With DFT-r2SCAN, we obtain for Fe13Ni3 (Amm2) a formation energy per atom of 0.0 eV per atom.
With r²SCAN+U, we obtain for AgF₂MoO₄P (P2₁2₁2₁) a theoretical density of 4.63 g/cc and an energy relative to competing phases of 8 meV/atom.
With r²SCAN+rVV10, we obtain for F₂Pb₄S₃ (R3̄m) a magnetic moment of 0.0 Bohr magnetons per atom.
Calculations on LaYAl2O6 (Imm2) with DFT-r2SCAN yield a formation energy per atom of -3.6 eV per atom.
With DFT-r2SCAN, we obtain for C₂La₂LiO₁₂V₃ (P1̄) (remark: the magnetic order is undecided) a maximum atomic magnetic moment μ_max of 1.38 μ_B, a magnetization of 0.10 T and an energy advantage of parallel spin alignment over the best alternative arrangement of -79 meV per magnetic atom.
Calculations on spinel Cr₂S₄Zn with DFT-r2SCAN yield a theoretical density of 3.95 g/cc, an energy relative to competing phases of -46 meV/atom and a cohesive energy of 3.97 eV per atom. Experiment gives Cr2S4Zn (Fd-3m) a density of 4.045 g/cm³ (kalininite, spinel, natural mineral with minor Cu, V and Sb, calculated from X-ray cell).
With r²SCAN+rVV10, we obtain for WNi3P5 (Pmn21) a magnetic moment of 0.0 Bohr magnetons per atom.
With r²SCAN+rVV10, we obtain for F₆NbSn (I4/mmm) a volume per atom of 15 A^3/atom.
With r²SCAN+U, we obtain for MnO₃V (Cc) a volume per atom of 10 A^3/atom.
Calculations on CaCuO2 (I41/amd) with r²SCAN+U yield an energy gain of the most stable altermagnetic configuration over the lowest non-altermagnetic one of -9.0 meV per magnetic atom.
With r²SCAN+rVV10, we obtain for Cr4SeS5 (C2) a magnetic moment of 1.2 Bohr magnetons per atom.
With r²SCAN+U+rVV10, we obtain for the (11-20) surface of K4MnCl6 (R-3c) an ionization energy of 5.5 eV.
With r²SCAN+rVV10, we obtain for Hg₄O₄Si (P4₂/mmc) a magnetic moment of 0.0 Bohr magnetons per atom.
With r²SCAN+rVV10, we obtain for In2SnO2 (I4/mmm) a magnetic moment of 0.0 Bohr magnetons per atom.
Calculations on Sr3Pm3TlSnN2 (R-3m) with r²SCAN+rVV10 yield a formation energy per atom of -1.0 eV per atom.
Calculations on ScB2C2 (Pbam) with DFT-r2SCAN yield a shear modulus of 160 GPa and a tensile modulus of 379 GPa.